Calculated properties

Q: What does DFT (PBE) give for monoclinic O8 Ta3 W1 [No. 10]?
A: The mean W-site bond distance (CN = 6) is 2.055 Å.

Q: What does DFT (PBE) give for monoclinic Sn1 Te6 Ti1 W1 [No. 8]?
A: The mean W-site bond distance (CN = 6) is 2.765 Å.

Task: estimate the PBE+D3(BJ) result for monoclinic S3 Se1 W2 [No. 8].
Answer: mean W-site bond distance (CN = 6) 2.439 Å

Task: estimate the DFT (PBE) result for monoclinic N3 W2 Zr1 [No. 12].
Answer: mean W-site bond distance (CN = 6) 2.208 Å

Task: estimate the DFT (PBEsol) result for monoclinic N6 Ta5 W1 [No. 8].
Answer: mean W-site bond distance (CN = 6) 2.134 Å

Q: What does rev-vdW-DF2 give for monoclinic Mo1 Se8 V1 W2 [No. 10]?
A: The mean W-site bond distance (CN = 6) is 2.551 Å.